Calculated properties

At the r²SCAN+rVV10 with HSE06 band edges level, a SrF₂ (110) (Fm-3m)/SrCN₂ (01-12) (R-3m) heterostructure shows a valence band offset (SrF₂ relative to SrCN₂) of -4.81 eV and a conduction band offset (SrF₂ relative to SrCN₂) of -0.147 eV.